Computed values

crystal  symmetry  method  theoretical electronic band gap [eV]
V6Ca10O25  P-6  r2SCAN  2.69
AlRe4Ta3  I4/mmm  r2SCAN  0.00
Hf3Ni2S6  P31m  HSE06 with spin-orbit coupling  0.85
NiBa2Ge2  P-1  r2SCAN  0.00